Calculated properties

Compound, Symmetry, System, Theory, Remark, Net magnetic moment [μB per atom]
Al2Fe3Ga, P4/mmm, -3.6% (001) biaxial strain, v2-sregTM, -, 0.37
AgCa2Ge4Mn3, C222, -, r²SCAN, -, 1.21
HgMn3Te4, Pm, -, TM, not the ground state, 1.87
BaCoNiP2, I-4m2, -, GGA-PBEsol, -, 0.09
CCo2FeSc, P4/mmm, -, GGA-PBEsol, -, 0.20
Co2GaSc3, P4/mmm, -1.2% [001] uniaxial strain, r²SCAN, -, 0.19
FeNi2Ta, I4/mmm, -, PBEsol+SOC, -, 0.45
Mn2CoPt, P4/mmm, -, optB86b-vdW, -, 0.73
manganese germanium nitride, P63/mmc, with the lattice vectors of CoGeN2, GGA-PBEsol, -, 0.59
LaFeMnSi2, F222, -, GGA-PBEsol, -, 0.51
MoS3TaTe, P3m1, "(0001) plane strained biaxially by +2%, remaining dimensions unchanged", OFR2, -, 0.12
CoGeIrMn, F-43m, under 12 GPa, HSE06, -, 1.27